NiAgCu4Al2 (R3m) / r2SCAN+rVV10 / DOS near EF (about ±0.4 eV): 0.284 states/eV per atom
Ti2NbMoSe8 (P1) / HSE06+D3(BJ) / DOS near EF (about ±0.4 eV): 0.233 states/eV per atom
La2Ir4ZnGe3 (P-4m2), neutral Ir vacancy (site 1 of 3), 30-atom cell / PBEsol / DOS near EF (about ±0.4 eV): 0.566 states/eV per atom
Hf6N2O (P-31m), neutral missing Hf atom (VHf), 27-atom cell / PBEsol / DOS near EF (about ±0.4 eV): 0.647 states/eV per atom
Ca5Pd2Ge (Fmmm), neutral missing Ca atom (VCa) (site 1 of 3), 32-atom cell / r2SCAN+SOC / DOS near EF (about ±0.4 eV): 0.459 states/eV per atom
La2Rh3ZnSi4 (P-4m2), neutral missing Zn atom (VZn), 40-atom cell / HISS / DOS near EF (about ±0.4 eV): 0.481 states/eV per atom
Pd4AgZn5 (P4/mmm) / PBEsol / DOS near EF (about ±0.4 eV): 0.266 states/eV per atom
Hf3ZrCN3 (Pm-3m), O replacing N (ON), 1 in 12 / PBEsol / DOS near EF (about ±0.4 eV): 0.274 states/eV per atom
MoRu5 (P-6m2), Ni substituting for Ru (site 4 of 6), 3.33% Ni / r²SCAN / DOS near EF (about ±0.4 eV): 0.888 states/eV per atom
SnGe8C (Cm) / PBEsol / DOS near EF (about ±0.4 eV): 0.105 states/eV per atom / isotropic shear modulus μ (Hill approximation): 47.59 GPa / VRH-averaged elastic modulus E: 117.3 GPa / ω_max(Γ) of the simulation cell: 593.7 cm⁻¹ / VRH Poisson's ratio: 0.233 / empirically estimated Vickers hardness: 7.186 GPa
PtNi7Ge8 (Cm), Ag replacing Ni (AgNi) (site 4 of 5), 1 in 14 / OFR2 / DOS near EF (about ±0.4 eV): 0.346 states/eV per atom
In2BiSb (P4mm) / OFR2 / DOS near EF (about ±0.4 eV): 0.336 states/eV per atom / InBi–InSb mixing energy (P4/nmm endmembers as reference): 0.615 meV/atom
TiAuZn2 (Fm-3m), neutral Au-on-Zn antisite, 32-atom cell / PBEsol / DOS near EF (about ±0.4 eV): 0.752 states/eV per atom
RhAg2F8 (C2/m) / r²SCAN / DOS near EF (about ±0.4 eV): 0.533 states/eV per atom / electron spin polarization in an energy window around EF: -35.98 % / highest spin moment of any atom: 0.954 μ_B
La2CuAl3 (P63/mmc), neutral Cu vacancy, 36-atom cell / SG4 / DOS near EF (about ±0.4 eV): 0.591 states/eV per atom
ordered W0.75Mo0.25Ru3 (Pmm2), neutral Ru antisite on the W site (RuW) (site 1 of 3), 32-atom cell / r²SCAN / DOS near EF (about ±0.4 eV): 0.889 states/eV per atom